| crystal | symmetry | system | theory | remark | result |
|---|---|---|---|---|---|
| AlCoFeMnSc2 | P21/m, no. 11 | 1/1 superlattice | PBEsol | - | volume 14.2 Å³ per atom |
| InAu2Zr3 | P4/mmm, no. 123 | - | BEEF-vdW | - | calculated band gap 0.00 eV |
| Sr2Sb2O4BrCl | Pm | 1 + 1 superlattice | HSE06 | - | hole mass (harmonic mean over directions) 1.173 m_e |
| ReMoB2 | P2/c | 2 + 2 superlattice | MACE-MPA-0 (machine-learned potential) | - | bulk modulus 404 GPa |
| InRu2Ta | Fm-3m, no. 225 | - | HSE06 | - | formation energy -0.59 eV per atom |
| PdCoB2 | Pmc21, no. 26 | 1/1 superlattice | PBEsol | - | density 8.688 g/cm³; mean distance to the nearest neighbour 1.951 Å; lattice constant a 3.019 Å; lattice constant b 4.199 Å; lattice constant c 5.638 Å; mean distance from Co to its 7 nearest neighbours 2.195 Å |
| Cu6PdLi | P4/nmm, no. 129 | 2/2 superlattice | PBEsol | - | elastic Debye temperature 358.6 K |
| MnCaO2 | Pmmn, no. 59 | 4/4 superlattice | PBEsol | not the ground state | volume 12.1 Å³ per atom |
| Cu2Ni2NbTi | P-3m1, no. 164 | - | r2SCAN | - | density of states within about 0.4 eV of the Fermi level 0.865 states/eV per atom |
| Ni2Ir3 | R-3m, no. 166 | - | r2SCAN | - | lattice constant a 2.675 Å; lattice constant c 31.57 Å; density 17.67 g/cm³; mean distance to the nearest neighbour 2.584 Å; mean distance from Ni to its 12 nearest neighbours 2.629 Å |
| KRbTiCl5 | Pmmm | 1 + 1 superlattice | PBEsol+DMFT | - | largest lasting moment of a d shell in the paramagnet 0.989 μB; largest instantaneous moment of a d shell 1.405 μB |
| NbMoS4 | R3m | 1 + 1 superlattice | rev-vdW-DF2 | - | density of states within about 0.4 eV of the Fermi level 0.381 states/eV per atom |